Simulation summary

DFT-r2SCAN predicts that barium peroxide (BaO2) in P2_1/c, No. 14 has a formation enthalpy of -2.01 eV per atom. In the lab, BaO2 (I4/mmm) shows a formation enthalpy of -629.7 kJ/mol (298 K).
DFT-r2SCAN gives LaMg2Ge2 in P4/mmm, No. 123 a formation enthalpy of -0.63 eV per atom.
r²SCAN+rVV10 predicts that RbSrErBr6 in P-31c, No. 163 has a formation enthalpy of -2.19 eV per atom.
DFT-r2SCAN predicts that BaYMg4 in F-43m, No. 216 has a formation enthalpy of -0.05 eV per atom.